First-principles data

At the transition-state theory on RPBE//r²SCAN+rVV10 level, the reaction O-H* + SiCl4 → O-SiCl3* + HCl (first ligand exchange) on OH-terminated amorphous SiO2 (4.1 OH/nm²) (1.45 nm² slab cell) (remark: r2SCAN+rVV10 missed its lab check on barriers; one patch of a glass that a learned potential made) shows a log rate (base 10, s⁻¹ per free site) with the gas at 1 Torr as the initial state, at 100 °C of -19.3, a log rate (base 10, s⁻¹ per free site) with the gas at 1 Torr as the initial state, at 200 °C of -15.2, a log rate (base 10, s⁻¹ per free site) with the gas at 1 Torr as the initial state, at 300 °C of -12.5 and a log rate (base 10, s⁻¹ per free site) with the gas at 1 Torr as the initial state, at 400 °C of -10.6. At the transition-state theory on ωB97M-V//r²SCAN+rVV10 with a CCSD(T) cluster correction level, the reaction Si2H6(g) + H* → SiH3* + SiH4(g) (exchange with a surface group; the molecule's Si atom gives one of its own H atoms to the leaving group, and takes the surface's) at a surface Si atom on H-covered Si(001)-2×1 (2.36 nm² slab cell) (remark: not checked against measurements) shows a log rate (base 10, s⁻¹ per free site) with the gas at 1 Torr as the initial state, at 400 °C of -9.7, a log rate (base 10, s⁻¹ per free site) with the gas at 1 Torr as the initial state, at 600 °C of -6.8, a log rate (base 10, s⁻¹ per free site) with the gas at 1 Torr as the initial state, at 800 °C of -5.0, a log rate (base 10, s⁻¹ per free site) with the gas at 1 Torr as the initial state, at 1000 °C of -3.7, a base-10 logarithm of the rate constant (s⁻¹) at 400 °C, with the adsorbed state as the initial state of -2.3 and a base-10 logarithm of the rate constant (s⁻¹) at 600 °C, with the adsorbed state as the initial state of 1.1.